First-principles data

tetragonal Be₂SnGeP₄ [I4̄]
functional: TASK
calculated minimum direct band gap: 1.707 eV

orthorhombic CdZn₂STe₂ [C222]
functional: DFT-HSE06
ΔE_f: -0.5 eV/atom

Bi3InS6 [R3m], +3% biaxial strain in the (0001) plane
functional: HSE06+D3(BJ)
calculated band gap E_g: 1.1 eV

orthorhombic Cd₂Zn₃S₄Se [Imm2]
functional: r2SCAN+rVV10
effective mass of electrons: 0.16 m_0

tetragonal Cs₂Mg₂SbBi [P4mm]
functional: PET-OMat-S (machine-learned potential)
elastic stiffness c44: 8.91 GPa
isotropic Poisson ratio (VRH): 0.214
speed of sound (longitudinal, polycrystalline): 2.542 km s⁻¹
aggregate shear-wave velocity V_S: 1.534 km s⁻¹
Debye temperature from elastic wave velocities: 149.2 K

trigonal VTe₂ [P3̄m1], strained +2.4% in shear between [11̄00] and [0001]
functional: HISS
calculated band gap E_g: 0.0 eV

tetragonal VRu₂Zn [P4/mmm], pressure: 8 GPa
functional: DFT-r2SCAN
softest optical mode frequency at q = 0 (negative if unstable): 109.0 cm-1

monoclinic K₄H₄TeSSe₂ [Cm]
functional: HSE12s
aggregate shear-wave velocity V_S: 1.477 km s⁻¹
Debye temperature from elastic wave velocities: 163.5 K

monoclinic Ag₂Al₂Se₃Te [C2], -2% equibiaxial strain in (001)
functional: DFT-r2SCAN
cell volume per atom: 26 Å³ per atom

cubic KSrHgBi [F4̄3m]
functional: WC
orientationally averaged effective hole mass (harmonic average): 0.397 m_0

trigonal BaLaNi₂Bi₂ [P3̄m1]
functional: revTPSS
remark: doubtful: it includes the strain energy of another functional's geometry
ΔE_f: -0.5 eV/atom

orthorhombic WSi₃O₈ [Immm]
functional: MS-B86bl
remark: doubtful: it includes the strain energy of another functional's geometry
ΔE_f: -2.1 eV/atom

orthorhombic Mg₃PbSe₄ [Pmmm]
functional: DFT-r2SCAN
calculated minimum direct band gap: 1.792 eV

rhombohedral ZnIn₂TiO₆ [R3], ε_[0001] = -1.5%, uniaxial
functional: vdW-DF-cx
cell volume per atom: 11 Å³ per atom

orthorhombic CaBiN [Pmmn]
functional: rev-vdW-DF2
cell volume per atom: 22 Å³ per atom

tetragonal PdNi₂Tl [P4/mmm]
functional: MACE-MPA-0 (machine-learned potential)
elastic stiffness c44: 66.83 GPa
isotropic Poisson ratio (VRH): 0.331
speed of sound (longitudinal, polycrystalline): 3.932 km s⁻¹
aggregate shear-wave velocity V_S: 1.977 km s⁻¹
Debye temperature from elastic wave velocities: 268.5 K